{"formula": "calcium peroxide (CaO2)", "sg": "#63", "xc": "HSE06", "remark": "without LO-TO splitting", "highest phonon wavenumber at q = 0 (without LO–TO splitting) [cm-1]": 946}
{"formula": "In2AlP2As", "sg": "#119", "case": "under biaxial strain of -0.8% in the (001) plane", "xc": "PET-OMAD-S+D3(BJ) (machine-learned potential)", "strain energy [meV per atom]": 0.843, "average in-plane stress (tensile positive) [GPa]": -0.724}